Calculated properties

* monoclinic O5Ta2 in C2/m: r2SCAN electron effective mass 0.82 m_e